First-principles data

formula  symmetry  functional  direct absorption onset at α = 1 μm⁻¹ [eV]  calculated absorption onset energy minus bandgap [eV]  direct absorption onset at α = 10 μm⁻¹ [eV]  α_direct at λ = 589 nm [per μm]  ideal solar cell efficiency for a 0.5 μm thick absorber with direct absorption only [%]
K5La4Si4O16F  I-4  r2SCAN shifted to the HSE06 gap  6.94  0.02  7.05  0.00  0.0
C11H18CdO10  P-1  r2SCAN+rVV10 shifted to the HSE06 gap  4.97  0.04  5.00  0.00  0.0